Simulation summary

[GGA-PBEsol] Cu₂SiO₃ in Cmc2₁ (remark: doubtful: it relaxed to a cell whose proportions differ from the given one's by over 8%; without LO-TO splitting): top zone-centre optical mode = 1013 cm^-1
[GGA-PBEsol] Ti₅NbCo₆ in Immm (remark: without LO-TO splitting): top zone-centre optical mode = 323 cm^-1